Ge4SiC3 in P3m1, No. 156 / PBE (remark: doubtful: it includes the strain energy of another functional's geometry) / ΔEf: 1.12 eV atom⁻¹
Ni2Al5 in I4/mmm, No. 139, uniaxial ε_[110] = +2.4%, ε⊥ = 0 / PBEsol / average DOS within approximately ±0.2 eV of the Fermi level: 0.323 states/eV per atom / uniaxial stress σ (positive in tension): 4.551 GPa
Ti3C2Ta in P6_3/mmc, No. 194 / PET-OMat-S (machine-learned potential) (remark: without LO-TO splitting) / highest-frequency Γ mode without LO–TO splitting: 651 cm⁻¹
Al8Te4Se3S in P3m1, No. 156, at the lattice parameters of Ga8Te4Se3S / PBE / calculated E_gap: 0.80 eV
Ba2Zr2N3F3 in P4mm / PET-MAD-S 1.6 (machine-learned potential) / V/N: 16.7 Å³/atom
Cu5CoSn2 in Pmm2 / MACE-MPA-0 (machine-learned potential) (remark: without LO-TO splitting) / highest-frequency Γ mode without LO–TO splitting: 209 cm⁻¹
zirconium germanate in P4/nbm, No. 125 / MS2 (remark: doubtful: it includes the strain energy of another functional's geometry) / ΔEf: -2.62 eV atom⁻¹
WMo3S8 in Imm2, No. 44, under +5.4% shear between [100] and [001] / GFN1-xTB (tight binding) (remark: doubtful: it relaxed to a cell whose proportions differ from the given one's by over 8%) / CBM effective mass: 0.84 mₑ
orthorhombic molybdenum digermanide, under biaxial strain of +3% in the (001) plane / PBEsol / largest Mo–ligand distance in the first coordination shell: 2.827 Å / strain along the (001) plane normal: -1.500 %
AlCu in P-6m2, No. 187, +1% axial strain in the [1-100] direction / EAM (force field) / strain energy Es: 0.502 meV/atom / uniaxial stress σ (positive in tension): 1.206 GPa
SnSiC2 in P3m1, No. 156 / PBE (remark: doubtful: it includes the strain energy of another functional's geometry) / ΔEf: 0.42 eV atom⁻¹
NbMo3 in Cmmm, No. 65 / LDA / V/N: 15.5 Å³/atom